DFT results

[r²SCAN] Cu2BeBr4 (I-42m): ΔEf = -0.69 eV per atom
[r²SCAN] HfNi9Ge2 (P4/mmm): ΔEf = -0.31 eV per atom
[r²SCAN] Mg5Ag2In4 (Pbam): ΔEf = -0.15 eV per atom
[r²SCAN] Hf2Pd2Al (P4/mbm): ΔEf = -0.67 eV per atom
[r²SCAN] Hf4Co3Rh (R-3m): ΔEf = -0.53 eV per atom
[r²SCAN] Nb6PtIn (Pm-3): ΔEf = -0.24 eV per atom
[r²SCAN] Ba3PtO5 (P4/mbm): ΔEf = -2.17 eV per atom
[r2SCAN+rVV10] C10H16O5 (P21): ΔEf = -0.40 eV per atom
[r²SCAN] CrZn2Ga (P4/mmm): ΔEf = -0.06 eV per atom
[r2SCAN+rVV10] Li2SrSiTe4 (I-42m): ΔEf = -0.99 eV per atom
[r²SCAN] Pd2ScF8 (C2/m): ΔEf = -2.39 eV per atom
[r²SCAN] LaPd6Ge4 (P-6m2): ΔEf = -0.68 eV per atom